Simulation summary

Crystal; Space group; Functional; Computed minimum vertical gap between the valence and conduction bands [eV]; observed
orthorhombic InTlSiF6; No. 42; HSE; 3.83; -
γ-copper(I) iodide; -; r²SCAN+rVV10; 1.68; band gap = 2.95 eV (298 K)